| Crystal | System | Functional | Result |
|---|---|---|---|
| the second intermediate in the aqueous cleavage of the Si-O bond of Si(CH3)(OH)2-OSiH3 (a cluster model of a low-k organosilicate) by HF with acetic acid | 3 further explicit waters, etchant at 1 mol/L, its parts already together, associative path; at this point: adduct | ωB97M-V/SMD//B3LYP-D4 | Wiberg bond index (WBI) for the Si-O bond to the departing group 0.70; IAO-derived charge of the silicon center 1.82 e; net atomic charge of the leaving O from IAO population analysis -1.02 e; Wiberg bond order of the new Si–F bond 0.52 |
| intermediate in the aqueous cleavage of the Si-O bond of Si(OSiH3)F2-OSiH3 (a cluster model of SiO2) by acetic acid | 3 further explicit waters, etchant at 1 mol/L, associative path; at this point: adduct | ωB97M-V/SMD//B3LYP-D4 | Wiberg bond index (WBI) for the Si-O bond to the departing group 0.68; IAO-derived charge of the silicon center 1.95 e; net atomic charge of the leaving O from IAO population analysis -1.00 e |
| the third transition state in the aqueous cleavage of the Si-O bond of SiF2-O in the ring SiF2O(SiH2O)2 (a cluster model of strained SiO2) by HF2⁻ | 3 further explicit waters, etchant at 1 mol/L, associative path; at this point: 2 H transfers | ωB97M-V/SMD//B3LYP-D4 | Wiberg bond index (WBI) for the Si-O bond to the departing group 0.41; IAO-derived charge of the silicon center 1.94 e; net atomic charge of the leaving O from IAO population analysis -0.91 e |
| first transition state in the aqueous cleavage of the Si-O bond of Si(OH)2-O in the ring Si(OH)2O(SiH2O)3 (a cluster model of SiO2) by HF with H3O⁺ | 3 further explicit waters, etchant at 1 mol/L, its parts already together, associative path; at this point: Si-F forms and 3 H transfers | ωB97M-V/SMD//B3LYP-D4 | Wiberg bond index (WBI) for the Si-O bond to the departing group 0.72; IAO-derived charge of the silicon center 1.92 e; net atomic charge of the leaving O from IAO population analysis -1.01 e; Si-F WBO (bond being formed) 0.24 |
| first transition state in the aqueous cleavage of the Si-O bond of Si(OSiH3)2(CH3)-OSiH3 (a cluster model of a low-k organosilicate) by water (helped by NH4⁺) | 3 further explicit waters, etchant at 1 mol/L, associative path; at this point: Si-O forms and 2 H transfers | ωB97M-V/SMD//B3LYP-D4 | Wiberg bond index (WBI) for the Si-O bond to the departing group 0.47; IAO-derived charge of the silicon center 1.75 e; net atomic charge of the leaving O from IAO population analysis -1.00 e; Si-O WBO (bond being formed) 0.51 |
| third intermediate in the aqueous cleavage of the Si-O bond of Si(OSiH3)F2-OSiH3 (a cluster model of SiO2) by NH2OH (by its O) | 3 further explicit waters, etchant at 1 mol/L, associative path; at this point: adduct | ωB97M-V/SMD//B3LYP-D4 | Wiberg bond index (WBI) for the Si-O bond to the departing group 0.56; IAO-derived charge of the silicon center 1.89 e; net atomic charge of the leaving O from IAO population analysis -1.02 e |
| second intermediate in the aqueous cleavage of the Si-O bond of Si(OH)F2-OSiH3 (a cluster model of SiO2) by water (helped by H3PO4) | 3 further explicit waters, etchant at 1 mol/L, associative path; at this point: adduct | ωB97M-V/SMD//B3LYP-D4 | Wiberg bond index (WBI) for the Si-O bond to the departing group 0.54; IAO-derived charge of the silicon center 1.97 e; net atomic charge of the leaving O from IAO population analysis -1.00 e |
| second transition state for cleavage of the Si–O bond in the SiO<sub>2</sub> cluster model Si(OSiH<sub>3</sub>)<sub>2</sub>F-OSiH<sub>3</sub> by HF<sub>2</sub>⁻ in water | 3 further explicit waters, etchant at 1 mol/L, associative path; at this point: Si-F forms and 3 H transfers | ωB97M-V/SMD//B3LYP-D4 | Wiberg bond index (WBI) for the Si-O bond to the departing group 0.56; IAO-derived charge of the silicon center 1.90 e; net atomic charge of the leaving O from IAO population analysis -1.00 e; Si-F WBO (bond being formed) 0.23 |
| first transition state in the aqueous cleavage of the Si-O bond of Si(OH)F2-OH by HF | 3 further explicit waters, etchant at 1 mol/L, associative path; at this point: Si-F forms and H transfer | ωB97M-V/SMD//B3LYP-D4 | Wiberg bond index (WBI) for the Si-O bond to the departing group 0.80; IAO-derived charge of the silicon center 2.02 e; net atomic charge of the leaving O from IAO population analysis -0.93 e; Si-F WBO (bond being formed) 0.19 |
| second transition state in the aqueous cleavage of the Si-O bond of SiF3-OSi(CH3)3 (a cluster model of a silylated oxide or low-k film) by OH⁻ | 3 further explicit waters, etchant at 1 mol/L, associative path; at this point: Si-O forms | ωB97M-V/SMD//B3LYP-D4 | Wiberg bond index (WBI) for the Si-O bond to the departing group 0.61; IAO-derived charge of the silicon center 1.97 e; net atomic charge of the leaving O from IAO population analysis -1.00 e; Si-O WBO (bond being formed) 0.08 |
| third transition state in the aqueous cleavage of the Si-O bond of SiF3-OSiH3 (a cluster model of SiO2) by OH⁻ with N(CH3)4⁺ | 3 further explicit waters, etchant at 1 mol/L, its parts already together, associative path; at this point: 2 H transfers | ωB97M-V/SMD//B3LYP-D4 | Wiberg bond index (WBI) for the Si-O bond to the departing group 0.42; IAO-derived charge of the silicon center 1.92 e; net atomic charge of the leaving O from IAO population analysis -0.94 e |
| fourth transition state in the aqueous cleavage of the Si-O bond of SiF3-OSi(NH2)3 (a cluster model of silicon oxynitride) by water (helped by H3PO4) | 3 further explicit waters, etchant at 1 mol/L, associative path; at this point: H transfer | ωB97M-V/SMD//B3LYP-D4 | Wiberg bond index (WBI) for the Si-O bond to the departing group 0.48; IAO-derived charge of the silicon center 1.93 e; net atomic charge of the leaving O from IAO population analysis -0.99 e |
| first intermediate in the aqueous cleavage of the Si-O bond of Si(NH2)2(OH)-OSiH3 (a cluster model of silicon oxynitride) by HF | 3 further explicit waters, etchant at 1 mol/L, associative path; at this point: adduct | ωB97M-V/SMD//B3LYP-D4 | Wiberg bond index (WBI) for the Si-O bond to the departing group 0.65; IAO-derived charge of the silicon center 1.81 e; net atomic charge of the leaving O from IAO population analysis -1.03 e |
| third transition state in the aqueous cleavage of the Si-O bond of Si(OH)3-OB(OH)2 (a cluster model of borosilicate glass) by water | 3 further explicit waters, in pure water, associative path; at this point: Si-O breaks and H transfer | ωB97M-V/SMD//B3LYP-D4 | Wiberg bond index (WBI) for the Si-O bond to the departing group 0.40; IAO-derived charge of the silicon center 1.88 e; net atomic charge of the leaving O from IAO population analysis -0.77 e |
| first intermediate in the aqueous cleavage of the Si-O bond of Si(OH)3-OAl(OH)2(H2O) (a cluster model of a silicate of Al) by HF | 3 further explicit waters, etchant at 1 mol/L, associative path; at this point: adduct | ωB97M-V/SMD//B3LYP-D4 | Wiberg bond index (WBI) for the Si-O bond to the departing group 0.72; IAO-derived charge of the silicon center 1.90 e; net atomic charge of the leaving O from IAO population analysis -1.07 e; Wiberg bond order of the new Si–F bond 0.41 |
| first transition state in the aqueous cleavage of the Si-O bond of Si(NH2)3-OSiH3 (a cluster model of silicon oxynitride) by H3PO4 | 3 further explicit waters, etchant at 1 mol/L, associative path; at this point: Si-O forms | ωB97M-V/SMD//B3LYP-D4 | Wiberg bond index (WBI) for the Si-O bond to the departing group 0.67; IAO-derived charge of the silicon center 1.79 e; net atomic charge of the leaving O from IAO population analysis -1.02 e; Si-O WBO (bond being formed) 0.19 |